PBE gives an InSn(10-10) slab (space group P6_3/mmc) (slab thickness = 15.9 Å) a density of states N(E) averaged over approximately E_F ± 0.2 eV of 0.574 states/eV per atom.

PBEsol gives the (11-20) surface of PdInSn2 (space group P-3m1) (4.5 Å film) a density of states N(E) averaged over approximately E_F ± 0.2 eV of 0.524 states/eV per atom.

PBEsol gives a LiSc2Pt(110) slab (space group Fm-3m) (slab thickness = 9.2 Å) a density of states N(E) averaged over approximately E_F ± 0.2 eV of 1.019 states/eV per atom.

r²SCAN gives a Heusler MnNi2Sb(110) slab (slab thickness = 8.4 Å) a density of states N(E) averaged over approximately E_F ± 0.2 eV of 0.564 states/eV per atom, a degree of spin polarisation around E_F of -21.51 % and a largest local magnetic moment (spin contribution) of 4.133 Bohr magnetons.